DFT results

amorphous Si3N4, surface groups: 4.3 NH2/nm² + 4.3 NH/nm², reaction N-H* + MoO2Cl2 → N-MoO2Cl* + HCl at a full inhibitor layer of CF3COOH (bound by CF3COOH + NH2* → C2O2F3* + NH3; 3.4 per nm²), 1.16 nm² cell, gas at 10 Pa by transition-state theory on HSE06-D3(BJ)//r2SCAN+rVV10 (remark: not checked against measurements; its edge-sharing tetrahedra may be unusually reactive; one patch of a glass that a learned potential made; the slab has a lower form; with estimated vibrations) => log10 of the net rate per site in s⁻¹, ignoring competing reactions (250 °C) -6.1, log10 of the net rate per site in s⁻¹, ignoring competing reactions (400 °C) -4.9, log10 of the net rate per site in s⁻¹, ignoring competing reactions (550 °C) -4.1
amorphous SiO2 with 4.1×10¹⁴ OH/cm², reaction [C2H2N3]* + Ru(EtCp)2 → EtCp* + [C2H2N3]Ru(EtCp) (Ru(EtCp)2 = bis(ethylcyclopentadienyl)ruthenium) at a full inhibitor layer of 1,2,4-triazole (bound by triazole + OH* → C2H2N3* + H2O; 3.4 per nm²), less one molecule per cell,, 1.45 nm² cell, gas at 10 Pa by transition-state theory on r2SCAN+rVV10 (remark: not checked against measurements; a higher saddle may lie on the way; from a constrained structure, not a true saddle; one patch of a glass that a learned potential made; the by-product is still bonded; the slab has a lower form; with estimated vibrations) => log10 of the net rate per site in s⁻¹, ignoring competing reactions (150 °C) -37.0, log10 of the net rate per site in s⁻¹, ignoring competing reactions (250 °C) -30.6, log10 of the net rate per site in s⁻¹, ignoring competing reactions (350 °C) -26.2
bare Ru(0001), reaction Ru(PhEt)(Et-chd) → Ru(PhEt)* + Et-chd* (Ru(PhEt)(Et-chd) = (1-ethyl-1,4-cyclohexadiene)(ethylbenzene)ruthenium) at a full inhibitor layer of butanethiol (bound by BuSH → C4H9S* + ½ H2; 5.7 per nm²), 1.57 nm² cell, gas at 10 Pa by transition-state theory on rev-vdW-DF2//r2SCAN+rVV10 (remark: not checked against measurements; a surface atom is drawn up, over an unknown barrier; from a constrained structure, not a true saddle; its electronic state is in doubt; the final products' energy is unknown; with estimated vibrations) => log10 of the net rate per site in s⁻¹, ignoring competing reactions (150 °C) -87.8, log10 of the net rate per site in s⁻¹, ignoring competing reactions (250 °C) -71.1, log10 of the net rate per site in s⁻¹, ignoring competing reactions (350 °C) -59.7
amorphous Al2O3 with 7.2×10¹⁴ OH/cm², reaction GeH4 → GeH3* + H* (with the H going to the surface's O), 1.11 nm² cell, gas at 10 Pa by transition-state theory on r2SCAN+rVV10 (remark: this method missed its lab check on sticking probabilities; includes a surface proton's move; one patch of a glass that a learned potential made; the product can fall back, so it assumes a further step that takes 1 s; the slab has a lower form; with estimated vibrations) => log10 of the net rate per site in s⁻¹, ignoring competing reactions (150 °C) -14.2, log10 of the net rate per site in s⁻¹, ignoring competing reactions (250 °C) -13.7, log10 of the net rate per site in s⁻¹, ignoring competing reactions (350 °C) -13.4, log10 of the net rate per site in s⁻¹, ignoring competing reactions (450 °C) -13.1